Compound, Symmetry, Case, Theory, Remark, Result
amorphous SiO₂ with 4.1 OH/nm², -, "reaction benzotriazole → C6H4N3* + H* (by N-H scission, opening one of the surface's Si-O bonds), 1.45 nm² cell, gas at 10 Pa", transition-state theory on optB88-vdW//r2SCAN+rVV10, "r2SCAN+rVV10 missed its lab check on sticking probabilities; one patch of a glass that a learned potential made; the product can fall back, so it assumes a further step that takes 1 s; the slab has a lower form; with estimated vibrations", "log10 of the net rate per site in s⁻¹, ignoring competing reactions (150 °C) -12.0; log10 of the net rate per site in s⁻¹, ignoring competing reactions (250 °C) -9.9; log10 of the net rate per site in s⁻¹, ignoring competing reactions (350 °C) -10.1; log10 of the net rate per site in s⁻¹, ignoring competing reactions (450 °C) -10.8"
"first transition state in the aqueous cleavage of the Sn-O bond of Sn(OH)3-OIn(OH)2(H2O) (a cluster model of an oxide of In, Ga, Zn or Sn, such as IGZO or ITO) by HF", -, "3 further explicit waters, etchant at 1 mol/L, a path on which the metal first binds the new group; at this point: Sn-F forms", ωB97M-V/SMD//B3LYP-D4, -, Sn-O Wiberg bond order (bond to the leaving group) 0.44; intrinsic atomic orbital charge on the central Sn 1.97 e; intrinsic atomic orbital charge on the leaving O -0.86 e; Sn-F Wiberg bond order (forming bond) 0.05
TlLi₃, Fm-3m, r2SCAN structure, HSE06 + Boltzmann transport with a constant mean free path, the same calculation in r2SCAN missed its lab check, ordinary weak-field Hall coefficient at 295 K (negative if electron-like) 0.623 ×10⁻¹⁰ m³/C
pristine GaN (10-10) facet, -, "N atom (in C4H12NSi; bonded to 2 C and Si, and to Ga of the surface) of reacted SiMe3(NMe2) (split into C4H12NSi (on Ga and N) and CH3 (on Ga)), coverage 1.01 per nm²", HSE06 ΔSCF on r2SCAN+rVV10 geometries, "its lab check passed, but had no case like this; other products may be lower", "core-level N 1s binding energy (from the vacuum level of the adsorbate-free surface, calibrated to one measured line) 404.88 eV; core-level N 1s binding-energy shift (relative to the substrate's own line) 3.09 eV"